Computed values

HfZrTi2Si3Ge (Pm) / LDA (remark: doubtful: it includes the strain energy of another functional's geometry) / enthalpy of mixing ΔH_mix from the Pm end members HfTi₃Si₃Ge and HfZr₃Si₃Ge 16.76 meV atom⁻¹